Al5PSb2As2 in Cm by AM05 (remark: doubtful: it includes the strain energy of another functional's geometry) -> formation energy -0.3 eV/atom
MnGeSe₄ in #10, nanosheet, 1 ML by HSE06 (remark: doubtful: it includes the strain energy of another functional's geometry) -> formation energy -0.3 eV/atom